Computed values

Crystal  Symmetry  System  Functional  Remark  Result  observed
CoNiBr₄  No. 12  2D form, thickness 1 layer  rev-vdW-DF2  -  maximum site-projected spin moment 2.366 μB  -
(112̄0)-oriented LiNbO3-type LiTaO₃ surface  -  film thickness 5.1 Å  PBE  -  ionisation energy 6.39 eV  -
(010)-oriented SrTaNO₂ surface  No. 26  film thickness 5.7 Å  PBEsol  -  mean distance to the closest neighbouring atom 2.003 angstrom; film thickness t from the outermost nuclear positions 4.197 angstrom; shortest interatomic distance 1.817 angstrom  -
ordered CdS₀.₅Se₀.₅  No. 166  neutral sulfur vacancy, 28-atom supercell  r2SCAN  -  mean radial shift ⟨Δr⟩ of the defect's first neighbours (negative if inward) 0.193 angstrom; maximum atomic displacement in the host lattice 0.206 angstrom  -
Ge₂HfSiN₄O₂  No. 1  -  MACE-MPA-0+D3(BJ) (machine-learned potential)  -  polycrystalline shear modulus in the Voigt-Reuss-Hill approximation 41.73 GPa; modulus of elasticity (Hill average) 103.0 GPa; ω_max(Γ) of the simulation cell 861.1 1/cm; Poisson's ratio νH in the Hill approximation 0.234; longitudinal wave speed cL in a polycrystal 4.864 km/s; transverse wave speed cT in a polycrystalline solid 2.865 km/s  -
Ru  -  (0001)-oriented film, thickness of about 8 Å, with substitution of the outermost Ru by Fe  PBEsol  -  calculated E_gap 0.00 eV  -
NiH  No. 225  -  PBEsol  -  ⟨vF⟩ 4.319 10⁵ m/s  -
(0001)-oriented h-MgO surface  -  film thickness 10.6 Å  r2SCAN  -  conduction band minimum below the vacuum level 1.87 eV  MgO (Fm-3m): electron affinity = 1.2 eV
Sb2S3  R-3m  sheet, 2 layers  LDA  -  cleaving energy 0.29 J/m2  -
TaSeTe  P-6m2  -  rev-vdW-DF2  -  lattice constant a 3.541 angstrom; unit cell dimension c 13.49 angstrom  -
ordered In₀.₅Al₀.₅N  No. 160  oxygen on the nitrogen site (next to 1 Al and 3 In), 1/14 substitution  LDA  doubtful: it includes the strain energy of another functional's geometry  ΔE_sub -2.11 eV  -
ZrTe₂  No. 164  2D form, thickness 1 layer  PBE+D3(BJ)  -  work function 4.83 eV  -
(100)-oriented FeB-type HfSi surface  No. 62  film thickness 3.4 Å  PBE  -  γ_surf 2.36 J/m2  -
1T-TaSe2  P-3m1  In substituting for Ta, under -3% of biaxial strain in the (0001) plane, 1 in 9  optB88-vdW  doubtful: it includes the strain energy of another functional's geometry  ΔE_sub 3.22 eV  -
InGa2As3  Imm2  (100) surface, 8.1 Å film  LDA  -  conduction band minimum below the vacuum level 4.19 eV  -
SrTe₂O₆  No. 63  -  PBEsol  -  enthalpy of formation -1.55 eV atom⁻¹  -